Simulation summary

* Hg2O [Pn-3m], at 2 GPa: LDA volume 21.2 Å³ per atom